crystal	case	method	remark	resonance frequency for phonon scattering [THz]
4H-SiC	Bi_C, 4H, hexagonal C site, charge state +1	PBEsol (partly with r2SCAN force constants) + T-matrix	not checked against measurements; the defect's scattering is probably a little low; a weak resonance can come from the cell's size; from a small supercell, whose images affect the defect strongly	2.9